DFT results

r2SCAN+rVV10 gives KTlCdCl6 (P312) a m*_DOS (electrons) of 0.89 m_0, an effective density of states in the conduction band at 300 K of 2.1e+19 per cm³, a spacing of the two lowest CBs of 2.50 eV, a m_h* of 8.0 m_0, a density of states effective mass of holes of 20 m_0 and an effective density of states in the valence band at 300 K of 2.3e+21 per cm³.